Calculations on Ni8PdPtFe2 (Pm) with PBE yield a shortest Pt–X distance (X in the first shell) of 2.520 Å and a d_max from Pt to its first coordination shell of 2.733 Å. Calculations on Ni2Pt3Co (C2/m) with PBEsol yield a shortest Pt–X distance (X in the first shell) of 2.591 Å and a d_max from Pt to its first coordination shell of 2.675 Å. Calculations on Ni3PtGe2Si2 (P4mm) ((001) in-plane biaxial strain of -2%) with PBE (remark: doubtful) yield a shortest Pt–X distance (X in the first shell) of 2.470 Å. Calculations on PtZrS4 (P2/m) with PBE+D3(BJ) yield a shortest Pt–X distance (X in the first shell) of 2.420 Å and a d_max from Pt to its first coordination shell of 2.444 Å. Calculations on NiPtGeSi (Pm) with PBE yield a shortest Pt–X distance (X in the first shell) of 2.459 Å and a d_max from Pt to its first coordination shell of 3.087 Å. With PBEsol, we obtain for NiPdPt2Si4 (Pm) a shortest Pt–X distance (X in the first shell) of 2.348 Å and a d_max from Pt to its first coordination shell of 2.862 Å. Calculations on NiPt2CoSi4 (Pm) with PBE yield a shortest Pt–X distance (X in the first shell) of 2.439 Å and a d_max from Pt to its first coordination shell of 2.927 Å. With r2SCAN+D3(BJ), we obtain for Pt2Sn2S7Se (Cm) a shortest Pt–X distance (X in the first shell) of 2.386 Å and a d_max from Pt to its first coordination shell of 2.495 Å. With PBEsol, we obtain for Ni6PtCoSi8 (Pm) a shortest Pt–X distance (X in the first shell) of 2.363 Å and a d_max from Pt to its first coordination shell of 2.779 Å. Calculations on PtPdGeSi (Pm) with PBE yield a shortest Pt–X distance (X in the first shell) of 2.429 Å and a d_max from Pt to its first coordination shell of 3.141 Å. With PBEsol, we obtain for PdPtSi (Pm) a shortest Pt–X distance (X in the first shell) of 2.378 Å and a d_max from Pt to its first coordination shell of 2.910 Å. With r2SCAN, we obtain for Pt2Pd2GeSi3 (Pm) a shortest Pt–X distance (X in the first shell) of 2.411 Å and a d_max from Pt to its first coordination shell of 3.041 Å. Calculations on Pt5Pd2NiSi8 (Pm) with PBE yield a shortest Pt–X distance (X in the first shell) of 2.372 Å and a d_max from Pt to its first coordination shell of 2.947 Å. Calculations on Pt2GeSi (P21/m) with PBEsol yield a shortest Pt–X distance (X in the first shell) of 2.403 Å and a d_max from Pt to its first coordination shell of 3.074 Å. Calculations on CrPtO2 (C2/m) with PBEsol yield a shortest Pt–X distance (X in the first shell) of 2.004 Å and a d_max from Pt to its first coordination shell of 2.004 Å. Calculations on NiPt2IrSi4 (Pm) with PBE yield a shortest Pt–X distance (X in the first shell) of 2.367 Å and a d_max from Pt to its first coordination shell of 2.951 Å.